First-principles data

compound  symmetry  case  method  remark  result  experimental value
Cs3AuGe4  Pmmn  (100) surface, 7.1 Å film  r²SCAN+D3(BJ)  -  electron affinity (EA) 1.3 eV  -
yttrium orthoscandate (YScO₃)  #62  Sc-site Re (Re(Sc)), sublattice concentration 1/8  DD-RSH-CAM  doubtful  computed max. energy gap near EF 3.081 eV  YScO3 (phase not stated): band gap 5.8 eV (film, co-sputtered on Ge)
yttrium manganese boride YMn₂B₂  #139  (100) facet, 6.9-Å-thick slab  PBEsol  -  mean distance to the closest neighbouring atom 2.113 angstrom; film thickness measured between the outermost atomic centers 5.358 angstrom; smallest interatomic separation 1.705 angstrom  -
NiB  Cmcm  O substituting for B, 1 in 12  r²SCAN+rVV10  -  ΔE_sub 0.9 eV  -